Computed values

MoCo2 (Cmcm), (001) facet, film 6.1 angstroms in thickness by PBEsol+DMFT => highest long-lived on-site d-electron moment in the paramagnetic (PM) phase 0.493 μB, largest instantaneous d-shell magnetic moment 1.824 μB, quasiparticle mass enhancement 1.730
NbIrCo (Cmcm) by PBEsol+DMFT => highest long-lived on-site d-electron moment in the paramagnetic (PM) phase 0.218 μB, largest instantaneous d-shell magnetic moment 1.718 μB, quasiparticle mass enhancement 1.267
Mn2FeGaC (P4/mmm) by PBEsol+DMFT => highest long-lived on-site d-electron moment in the paramagnetic (PM) phase 2.375 μB, largest instantaneous d-shell magnetic moment 2.891 μB
TiMnRuAl (F-43m), (110) facet, film 6.3 angstroms in thickness by PBEsol+DMFT => highest long-lived on-site d-electron moment in the paramagnetic (PM) phase 3.255 μB, largest instantaneous d-shell magnetic moment 3.455 μB
Ni6ZnSn (P-6m2) by PBEsol+DMFT => highest long-lived on-site d-electron moment in the paramagnetic (PM) phase 0.167 μB, largest instantaneous d-shell magnetic moment 0.987 μB
MnAu3Al2 (C2/m) by PBEsol+DMFT (remark: not the ground state) => highest long-lived on-site d-electron moment in the paramagnetic (PM) phase 3.676 μB, largest instantaneous d-shell magnetic moment 3.784 μB
YMn2GeSi (I4mm) by PBEsol+DMFT => highest long-lived on-site d-electron moment in the paramagnetic (PM) phase 1.986 μB, largest instantaneous d-shell magnetic moment 2.641 μB
CaCo2B2N (I4/mmm), (100) facet, film 5.1 angstroms in thickness by PBEsol+DMFT => highest long-lived on-site d-electron moment in the paramagnetic (PM) phase 0.503 μB, largest instantaneous d-shell magnetic moment 1.471 μB, quasiparticle mass enhancement 1.828
Fe5B2 (Cmmm) by PBEsol+DMFT => highest long-lived on-site d-electron moment in the paramagnetic (PM) phase 2.012 μB, largest instantaneous d-shell magnetic moment 2.467 μB
W2Mo (I4/mmm), (001) surface, 9.4 Å film by PBEsol+DMFT => highest long-lived on-site d-electron moment in the paramagnetic (PM) phase 0.040 μB, largest instantaneous d-shell magnetic moment 1.699 μB, quasiparticle mass enhancement 1.012
Mn4OsSi (P2/m) by PBEsol+DMFT => highest long-lived on-site d-electron moment in the paramagnetic (PM) phase 2.950 μB, largest instantaneous d-shell magnetic moment 3.278 μB
NbV2Sn2S10 (P-3m1) by PBEsol+DMFT => highest long-lived on-site d-electron moment in the paramagnetic (PM) phase 0.927 μB, largest instantaneous d-shell magnetic moment 1.938 μB